Computed values

| Compound | Case | Theory | Remark | Δ(E$_{CBM}$ − E$_{F}$) at the top interface relative to the stoichiometric termination [eV] |
|---|---|---|---|---|
| W/o-Hf$_{0.5}$Zr$_{0.5}$O$_{2}$/W stack in short circuit ((001)-oriented Pca2_1 film, (110)-oriented metal) | 8 cation planes thick, ordered alloy, bcc W strained to fit the film, abrupt single-domain model, polarization counted from cubic fluorite, with Hf in place of all the outermost cations at its top interface, polarized away from the top interface | TASK on r2SCAN+rVV10 geometries | not checked against measurements | -0.06 |